When the cubic BaPdSi(001) surface (P213) (13.3 Å film) is calculated with DFT (PBEsol), the computed band gap is 0.00 eV.

We ran TASK on tetragonal ClHgTl (P4/nmm) and found that its computed band gap is 0.00 eV.

We ran hybrid DFT (HSE06) on NaCl-type AmAs and found that its computed band gap is 0.00 eV.

We ran DFT (PBEsol) on orthorhombic MoSeTe (Pnnm) and found that its computed band gap is 0.77 eV.

When the orthorhombic scandium orthotantalate(100) surface (Pmn21) (5.9 Å film) is calculated with hybrid DFT (HSE06), the computed band gap is 5.81 eV.

We ran r2SCAN+rVV10 on the hexagonal Al3CrLa2(10-10) surface (P63/mmc) (4.9 Å film) and found that its computed band gap is 0.00 eV.

We ran hybrid DFT (HSE06) on a film, in (110) orientation, of HfIrSn (about 9 Å thick, with Ru for the outermost Ir) and found that its computed band gap is 0.00 eV.

When the (100) surface of Ruddlesden-Popper Ba2ZrO4 (I4/mmm) (10.4 Å film) is calculated with WC, the computed band gap is 2.89 eV.

When the orthorhombic Al4CoTi(010) surface (Amm2) (3.9 Å film) is calculated with hybrid DFT (HSE06), the computed band gap is 0.00 eV.

We ran DFT (PBEsol) on the tetragonal Au5Hf3(110) surface (P4/mmm) (4.9 Å film) and found that its computed band gap is 0.00 eV.

We ran N12-SX on orthorhombic La2STe2 (Cmc21) and found that its computed band gap is 1.88 eV.

We ran hybrid DFT (HSE06) on the orthorhombic Al6Au2Pd(001) surface (Immm) (6.3 Å film) and found that its computed band gap is 0.00 eV.